DFT results

PBEsol run on orthorhombic Ag6ZrSnSe8 (silver zirconium tin selenide) (space group Amm2) finished: volume per atom = 26 Å^3/atom
r2SCAN run on HfTi3Al2C2 (space group P3m1), neutral Ti vacancy (site 1 of 3), 32-atom cell, from the pure elements finished: E_f = 6.1 eV
LDA (VWN) run on D019 Co3Mo (space group P6_3/mmc), substitutional Ni impurity at the Mo site, site fraction 1/6 finished: density of states within about 0.4 eV of the Fermi energy = 1.193 states/eV per atom, spin polarization near E_F = -9.68 %, M_tot per cell = 9.253 Bohr magnetons, maximum spin magnetic moment on a single atom = 0.782 Bohr magnetons
mBEEF run on GaSn2Bi (space group I-42d), (110) surface, 6.8 Å film (remark: doubtful: it includes the strain energy of another functional's geometry) finished: surface energy γ = 0.5 J m-2
HISS run on tetragonal intermetallic TiTa2Ru5Al2 (space group P4/mmm), (110)-oriented surface, 8.7 Å thick finished: density of states within about 0.2 eV of the Fermi energy = 0.446 states/eV per atom
LDA run on monoclinic ordered In0.75Ga0.25Se (space group Cm) finished: calculated smallest valence-to-conduction band gap at the same k-point = 0.262 eV
PET-MAD-S 1.6 (machine-learned potential) run on orthorhombic ordered CaAl3.5Ga0.5 (space group C222) (remark: doubtful: the cell and its end members may not have kept one structure) finished: enthalpy of mixing ΔH_mix from the I4/mmm end members CaAl4 and CaGa4 = 9.585 meV atom⁻¹
r²SCAN+D3(BJ) run on tetragonal CdAs2 (cadmium arsenide) (space group P4_12_12), neutral As vacancy (site 1 of 2), 24-atom simulation cell, As-rich chemical potentials (remark: doubtful: it includes the strain energy of another functional's geometry) finished: E_f = 1.8 eV